{"compound": "skutterudite Sn3Ir2Se3", "space_group": "R-3", "system": "(0001) surface", "method": "r²SCAN", "surface energy per unit area [J m⁻²]": 0.98}
{"compound": "Mn₇Fe(311) surface", "space_group": "Fm3̄m, #225", "method": "r²SCAN", "surface energy per unit area [J m⁻²]": 2.04}
{"compound": "half-Heusler TiNiSb(331) surface", "method": "r2SCAN+rVV10", "surface energy per unit area [J m⁻²]": 1.46}
{"compound": "CuGaTeS(201̄) surface", "space_group": "Cc, #9", "method": "r2SCAN+rVV10", "surface energy per unit area [J m⁻²]": 0.56}
{"compound": "Ag₂ZnBr₂Cl₂(130) surface", "space_group": "C2, #5", "method": "r2SCAN+rVV10", "surface energy per unit area [J m⁻²]": 0.33}
{"compound": "Ti(CO3)2", "space_group": "Pa-3", "system": "(110) surface", "method": "r²SCAN", "surface energy per unit area [J m⁻²]": 0.77}
{"compound": "orthorhombic ZnSiN₂(110) surface", "method": "r²SCAN", "remark": "may be polar", "surface energy per unit area [J m⁻²]": 2.33}
{"compound": "TeF₆(110) surface", "space_group": "Pnma, #62", "method": "r2SCAN+rVV10", "surface energy per unit area [J m⁻²]": 0.13}
{"compound": "B-Nb₂O₅(100) surface", "space_group": "C2/c, #15", "method": "r²SCAN", "surface energy per unit area [J m⁻²]": 0.94}
{"compound": "B33 HfPt(111) surface", "space_group": "Cmcm, #63", "method": "r²SCAN", "surface energy per unit area [J m⁻²]": 1.72}
{"compound": "Sc₆InS₃(103̄) surface", "space_group": "P2₁/m, #11", "method": "r²SCAN", "surface energy per unit area [J m⁻²]": 1.04}
{"compound": "Cu2HgSiS4", "space_group": "Pmn21", "system": "(120) surface", "method": "r2SCAN+rVV10", "surface energy per unit area [J m⁻²]": 0.41}
{"compound": "Rh₂TaGa(111) surface", "space_group": "Fm3̄m, #225", "method": "GGA-PBEsol", "surface energy per unit area [J m⁻²]": 1.75}
{"compound": "Mn3Pd7", "space_group": "C2/m", "system": "(10-1) surface", "method": "r²SCAN", "surface energy per unit area [J m⁻²]": 1.79}
{"compound": "Ca5CuPb3", "space_group": "P63/mcm", "system": "(10-11) surface", "method": "r²SCAN", "surface energy per unit area [J m⁻²]": 0.66}
{"compound": "Sc₅SiS₄(310) surface", "space_group": "I4/m, #87", "method": "r²SCAN", "surface energy per unit area [J m⁻²]": 0.70}
{"compound": "Ti3Sn7O20", "space_group": "Cmmm", "system": "(100) surface", "method": "r²SCAN", "surface energy per unit area [J m⁻²]": 1.06}
{"compound": "Sc3TaRu4", "space_group": "I4/mmm", "system": "(314) surface", "method": "r²SCAN", "surface energy per unit area [J m⁻²]": 2.48}
{"compound": "KTiNbO₅(001) surface", "space_group": "Pnma, #62", "method": "r2SCAN+rVV10", "surface energy per unit area [J m⁻²]": 0.40}
{"compound": "Mg2Ag", "space_group": "I4/mmm", "system": "(110) surface", "method": "r²SCAN", "surface energy per unit area [J m⁻²]": 0.86}
{"compound": "Sr3Ta2O8", "space_group": "I41/a", "system": "(130) surface", "method": "r²SCAN", "surface energy per unit area [J m⁻²]": 0.89}
{"compound": "gamma-Ga", "space_group": "Cmcm", "system": "(100) surface", "lab value": "Ga (Cmce): mean surface energy = 0.767 J/m² (283 to 293 K)", "method": "r²SCAN", "remark": "perhaps lowered by a distortion", "surface energy per unit area [J m⁻²]": 0.57}
{"compound": "HfIrSn(202̄1) surface", "space_group": "P6̄2m, #189", "method": "r²SCAN", "surface energy per unit area [J m⁻²]": 1.52}
{"compound": "Ti₆C₂N(211) surface", "space_group": "P4₂/mnm, #136", "method": "r²SCAN", "surface energy per unit area [J m⁻²]": 2.75}
{"compound": "CaLu₂Co₉(112̄6) surface", "space_group": "R3̄m, #166", "method": "r²SCAN", "surface energy per unit area [J m⁻²]": 1.79}
{"compound": "Zn₂Sn₂SbAs₃(101) surface", "space_group": "C2, #5", "method": "r2SCAN+rVV10", "surface energy per unit area [J m⁻²]": 0.78}
{"compound": "SnGeTe₂(001) surface", "space_group": "Pm, #6", "method": "r2SCAN+rVV10", "surface energy per unit area [J m⁻²]": 0.35}
{"compound": "B2 RuAl", "space_group": "Pm-3m", "system": "(110) surface", "method": "r²SCAN", "surface energy per unit area [J m⁻²]": 2.44}
{"compound": "TiTaN₂(110) surface", "space_group": "P4/mmm, #123", "method": "r²SCAN", "surface energy per unit area [J m⁻²]": 1.34}
{"compound": "Nb₄CoSi(201) surface", "space_group": "P4/mcc, #124", "system": "nonmagnetic calculation", "method": "r²SCAN", "surface energy per unit area [J m⁻²]": 2.71}
{"compound": "Sc3Sb2S", "space_group": "P-3m1", "system": "(10-13) surface", "method": "r2SCAN+rVV10", "surface energy per unit area [J m⁻²]": 0.85}
{"compound": "CaZnSe₂(010) surface", "space_group": "Pmn2₁, #31", "method": "r2SCAN+rVV10", "surface energy per unit area [J m⁻²]": 0.53}